First-principles data

1. CaCu₂ZnSi (Imm2): r²SCAN width of hyperbolic range 0.00 eV, mean interband ε2 from 800 to 2500 nm 19
2. Mg3PdAu2Ga3 (P-62m): r²SCAN width of hyperbolic range 0.00 eV, mean interband ε2 from 800 to 2500 nm 45
3. LaMg₂Pt₄Al (R-3m): r²SCAN width of hyperbolic range 0.00 eV, mean interband ε2 from 800 to 2500 nm 50
4. BaPt₂Cd₄ (P4₂/mnm): r²SCAN width of hyperbolic range 0.00 eV, mean interband ε2 from 800 to 2500 nm 26
5. Eu₂Ir₂GeC (Immm): r²SCAN width of hyperbolic range 0.00 eV, mean interband ε2 from 800 to 2500 nm 28
6. Mg4Ni3Sn8 (P-4m2): r²SCAN width of hyperbolic range 0.00 eV, mean interband ε2 from 800 to 2500 nm 53
7. Ni₂MnAl (P4/mmm): r²SCAN width of hyperbolic range 0.00 eV, mean interband ε2 from 800 to 2500 nm 24
8. Sc₆WBi₂ (P-62m): r²SCAN width of hyperbolic range 0.00 eV, mean interband ε2 from 800 to 2500 nm 26
9. La3Ni3In8 (C2/m): r²SCAN width of hyperbolic range 0.00 eV, mean interband ε2 from 800 to 2500 nm 39
10. Ba₂Cu₃ (R-3m): r²SCAN width of hyperbolic range 0.00 eV, mean interband ε2 from 800 to 2500 nm 28
11. Y₆Ni₂Pd (Immm): r²SCAN width of hyperbolic range 0.00 eV, mean interband ε2 from 800 to 2500 nm 37
12. LaYAgZn (P4mm): r²SCAN width of hyperbolic range 0.00 eV, mean interband ε2 from 800 to 2500 nm 39
13. ScCu2AgGa2 (P-3m1): r²SCAN width of hyperbolic range 0.00 eV, mean interband ε2 from 800 to 2500 nm 47
14. La2Pd4CuSn3 (P-4m2): r²SCAN width of hyperbolic range 0.00 eV, mean interband ε2 from 800 to 2500 nm 30
15. LaNiRhGaP (P4/nmm): r²SCAN width of hyperbolic range 0.00 eV, mean interband ε2 from 800 to 2500 nm 29
16. SrY₂Zn₆ (P6/mmm): r²SCAN width of hyperbolic range 0.00 eV, mean interband ε2 from 800 to 2500 nm 31
17. BaCa₂LaCu (P4/mmm): r²SCAN width of hyperbolic range 0.00 eV, mean interband ε2 from 800 to 2500 nm 29
18. Y₄Ir₂Ag (R-3m): r²SCAN width of hyperbolic range 0.00 eV, mean interband ε2 from 800 to 2500 nm 21
19. Nb₃W₃Mo₂ (Immm): r²SCAN width of hyperbolic range 0.00 eV, mean interband ε2 from 800 to 2500 nm 34
20. Co4Ni3 (Immm): r²SCAN width of hyperbolic range 0.00 eV, mean interband ε2 from 800 to 2500 nm 37
21. Ca6PtAg5 (Cmmm): r²SCAN width of hyperbolic range 0.00 eV, mean interband ε2 from 800 to 2500 nm 9.9
22. Ni₅PdSbTe₂ (I4mm): r²SCAN width of hyperbolic range 0.00 eV, mean interband ε2 from 800 to 2500 nm 36
23. NiPd3Te2 (Ibam): r²SCAN width of hyperbolic range 0.00 eV, mean interband ε2 from 800 to 2500 nm 31
24. Ba₃In₂ (C2/c): r²SCAN width of hyperbolic range 0.00 eV, mean interband ε2 from 800 to 2500 nm 27